Computed values

DFT-HSE06 predicts that substitutional antimony on the silicon site in SrCu$_2$SiS$_4$ [I$\bar{4}$2m] (substitution level 1/4) has a calculated widest gap near the Fermi level of 1.371 eV and a calculated gap between filled and empty levels of 0.000 eV. Measurements on undoped SrCu2SiS4 (trigonal) find a band gap of 3.04 eV.
DFT-HSE06 gives substitutional magnesium on the aluminum site in CdAl$_2$Te$_4$ [P$\bar{4}$2m] (substitution level 1/8) a calculated widest gap near the Fermi level of 2.226 eV and a calculated gap between filled and empty levels of 0.000 eV.
DFT-HSE06 predicts that substitutional barium on the strontium site (5-fold site) in Sr$_5$O$_4$ [I4/m] (substitution level 1/20) has a calculated widest gap near the Fermi level of 2.322 eV and a calculated gap between filled and empty levels of 0.454 eV.
DFT-HSE06 predicts that BeCd$_4$Te$_5$ [I$\bar{4}$] has a calculated widest gap near the Fermi level of 1.976 eV and a calculated gap between filled and empty levels of 1.976 eV.